## TiTaCN [R3m], neutral N-on-C antisite, 28-atom cell, from the pure elements
r2SCAN results
formation energy: -1.03 eV

## Ti6SeS5 [P-6m2], neutral S vacancy (site 1 of 3), 36-atom cell, from the pure elements
PET-OMat-S (machine-learned potential) results
formation energy: 3.87 eV

## HfSiSe [P4/nmm, tetragonal], neutral hydrogen interstitial (Hᵢ), vs. pure elements, 24 atoms/cell
MACE-MPA-0 (machine-learned potential) results
remark: doubtful: it relaxed to a cell whose proportions differ from the given one's by over 8%
formation energy: 0.53 eV

## ZnSiO3 [R32], neutral Si vacancy, 40-atom cell, from the pure elements
PBE+D3(BJ) results
remark: doubtful: it includes the strain energy of another functional's geometry
formation energy: 11.16 eV

## antifluorite Mg₂Ge, neutral boron interstitial (Bᵢ), 24-atom host supercell, Mg-rich regime
PBEsol results
remark: doubtful
formation energy: 3.04 eV

## MgGeN2 [R3m], neutral Ge-on-Mg antisite, 28-atom cell, from the pure elements
PBEsol results
formation energy: 2.09 eV

## Ca₂Si₃C [R32, rhombohedral], neutral calcium vacancy (VCa) (next to 2 C, 6 Ca and 12 Si), vs. pure elements, 24 atoms/cell
PET-OMat-S (machine-learned potential) results
formation energy: 2.18 eV

## cuprite (Cu₂O), neutral copper vacancy (VCu), 24-atom host supercell, O-rich regime
PBEsol results
formation energy: -0.10 eV

## hafnium zirconium sulfide Hf₂ZrS₆ [P3̄m1, trigonal], neutral sulfur on the zirconium site (SZr), vs. pure elements, 36 atoms/cell
LDA results
remark: doubtful: it includes the strain energy of another functional's geometry
formation energy: 6.09 eV

## cobalt nickel silicide CoNi₃Si₈ [Cmmm, orthorhombic], neutral silicon vacancy (VSi) (next to 4 Ni), vs. pure elements, 24 atoms/cell
PBE results
remark: doubtful: it includes the strain energy of another functional's geometry
formation energy: 1.18 eV

## B₄NP₃ [Pmm2, orthorhombic], neutral lithium interstitial (Liᵢ), vs. pure elements, 32 atoms/cell
PBEsol results
remark: doubtful: it includes the strain energy of another functional's geometry
formation energy: 1.97 eV

## Li₂In₂SeS₃ [C2, monoclinic], neutral selenium vacancy (VSe), vs. pure elements, 48 atoms/cell
PBEsol results
formation energy: 1.97 eV